First-principles data

Q: What does r²SCAN+rVV10 give for CdInP2Rb in No. 12?
A: The formation energy is -0.37 eV/atom.

Task: estimate the DFT (r2SCAN) result for Cu2N4Sr5 in No. 130.
Answer: formation energy -0.62 eV/atom

Q: What does DFT (r2SCAN) give for Ga20Ni11U4 in No. 12?
A: The formation energy is -0.43 eV/atom.

Task: estimate the DFT (r2SCAN) result for CaS8Zr4 in No. 166.
Answer: formation energy -1.93 eV/atom

Task: estimate the DFT (r2SCAN) result for PtSiTh in No. 109.
Answer: formation energy -1.26 eV/atom

Task: estimate the DFT (r2SCAN) result for Al6Au12La in No. 166.
Answer: formation energy -0.39 eV/atom

Q: What does DFT (r2SCAN) give for LiCmF4 in No. 88?
A: The formation energy is -3.89 eV/atom.

Q: What does DFT (r2SCAN) give for CGdPRu2 in No. 63?
A: The formation energy is -0.75 eV/atom.

Task: estimate the DFT (r2SCAN) result for TiRhIrGa in F-43m.
Answer: formation energy -0.87 eV/atom

Q: What does DFT (r2SCAN) give for Mo2Nb2Zr in No. 63?
A: The formation energy is -0.02 eV/atom.

Experiment gives O6Pb3S (P21/m) a formation enthalpy of -334.4 kcal/mol, or -1.45 eV/atom (298 K).
Task: estimate the r²SCAN+rVV10 result for O6Pb3S in No. 11.
Answer: formation energy -1.50 eV/atom

Q: What does DFT (r2SCAN) give for Co7Cu2La3 in No. 166?
A: The formation energy is 0.01 eV/atom.

Task: estimate the r²SCAN+rVV10 result for CoTaTe5 in No. 63.
Answer: formation energy -0.26 eV/atom

When LiO3Ta (hexagonal, R3c) is measured, the formation enthalpy is -1419.2 kJ/mol (298 K).
Task: estimate the DFT (r2SCAN) result for LiO3Ta in No. 160.
Answer: formation energy -2.84 eV/atom

Task: estimate the r²SCAN+U result for CaMnNbO6Sr in No. 119.
Answer: formation energy -2.96 eV/atom

Q: What does DFT (r2SCAN) give for NRuSr2Zn in No. 123?
A: The formation energy is -0.39 eV/atom.

Task: estimate the DFT (r2SCAN) result for Fe3Ni2 in P4/mmm.
Answer: formation energy -0.07 eV/atom

Q: What does r²SCAN+rVV10 give for At5CuY4 in No. 12?
A: The formation energy is -0.97 eV/atom.

Task: estimate the DFT (r2SCAN) result for CaN2OW in No. 1.
Answer: formation energy -1.52 eV/atom

Q: What does r²SCAN+rVV10 give for Cs(C2HO4)(C2H2O4)·2H2O in No. 2?
A: The formation energy is -1.22 eV/atom.

Task: estimate the DFT (r2SCAN) result for InLiO6Pb2 in No. 146.
Answer: formation energy -1.36 eV/atom

Task: estimate the r²SCAN+rVV10 result for C6H6ClCuNO3 in P-1.
Answer: formation energy -0.45 eV/atom

Experimentally, Ba3O6Pu (phase not stated) has a formation enthalpy of -2997 kJ/mol, or -3.1062 eV/atom (single crystal, 298.15 K).
Q: What does r²SCAN+U give for Ba3O6Pu in No. 14?
A: The formation energy is -3.02 eV/atom.

Q: What does r²SCAN+U give for CsPu(AsO4)2 in P-3?
A: The formation energy is -2.02 eV/atom.

Task: estimate the DFT (r2SCAN) result for C2GeTa4 in No. 63.
Answer: formation energy -0.55 eV/atom

Task: estimate the DFT (r2SCAN) result for In6LaMg in No. 123.
Answer: formation energy -0.28 eV/atom

Q: What does DFT (r2SCAN) give for BaSn2Y in No. 123?
A: The formation energy is -0.74 eV/atom.

Experimentally, CuF2 (P21/c) has a formation enthalpy of -531 kJ/mol (298 K).
Task: estimate the DFT (r2SCAN) result for monoclinic CuF2 in No. 14.
Answer: formation energy -1.83 eV/atom

Task: estimate the DFT (r2SCAN) result for Al5La3 in No. 63.
Answer: formation energy -0.45 eV/atom

Q: What does DFT (r2SCAN) give for CoFeNpP2 in No. 119?
A: The formation energy is -0.86 eV/atom.

Q: What does DFT (r2SCAN) give for Ag4MgSn2Sr in No. 166?
A: The formation energy is -0.21 eV/atom.

Task: estimate the DFT (r2SCAN) result for Fe2O3Se2Sm2 in No. 139.
Answer: formation energy -2.23 eV/atom